Simulation summary

HSE06 ΔSCF predicts that an O atom (bonded to 2 Si at 1.60 to 1.68 Å with an angle of 146°; 2.5 Å from the defect's centre; at the Si/SiO2 interface at the channel's upper face) at interstitial H (charge +1; 0.9 Å into the Si from the Si/SiO2 interface at the channel's upper face) in a stack of Si(001)/SiO2/ZrO2 stack (remark: atoms' shifts narrowly missed their lab check; one small model of the interface) has an EB(O 1s, with defect) − EB(O 1s, same atom without defect) of 0.97 eV. r²SCAN ΔSCF on r²SCAN+rVV10 geometries gives an O atom (in CO2; bonded to C) of reacted CO2 (inserted into a surface Si-Si bond) on Si(100)-(2×1), with one NH2 and one H on each dimer, and every NH2 on the same side of the row (coverage 0.85 per nm²) (remark: not checked against measurements; other products may be lower; less sure, as electrons probably drifted into a level that the hole pulls down) an O 1s core-level shift (CLS) from the line of O bound to C in gas-phase CO2 of -6.18 eV and a final-state component ΔE_final of the O 1s shift from O bonded to C in CO2 gas of -3.46 eV.